First-principles data

Within r²SCAN+rVV10, a free-standing (101) slab of nonpolar orthorhombic (Pbcn) HfO2 with 8 cation layers (Miller indices referred to a 4.9 × 5.7 × 5.2 Å cell, 3 H2O adsorbed per 41 Å² surface cell on each side) (remark: this method missed its lab check) is found to have a surface energy (mean of both faces, relative to the crystal and free H2O at 0 K) of -0.1 J/m² and an energy change from the bare film (per H2O taken up, negative if favorable) of -1.695 eV.